| Formula | System | Functional | Remark | Result |
|---|---|---|---|---|
| 6-layer stack of BN in Ab Bc Ca Ab Bc Ca stacking | sites lettered from the bottom, anions in capitals | r2SCAN+rVV10 | not checked against measurements | mean on-site electrostatic potential of layer 5 with respect to that of layer 4 (layers labeled from the bottom) 122.0 mV; areal density of electrons transferred upward from layer 4 to layer 5 -3.20 ×10¹² cm⁻²; mean on-site electrostatic potential of layer 6 with respect to that of layer 5 (layers labeled from the bottom) 93.8 mV; areal density of electrons transferred upward from layer 5 to layer 6 -2.95 ×10¹² cm⁻² |
| 5-layer stack of WSe2 in AbA BcB CaC AbA BaB stacking | sites lettered from the bottom, anions in capitals | r2SCAN+rVV10 | not checked against measurements | mean on-site electrostatic potential of layer 5 with respect to that of layer 4 (layers labeled from the bottom) -8.1 mV; areal density of electrons transferred upward from layer 4 to layer 5 0.08 ×10¹² cm⁻² |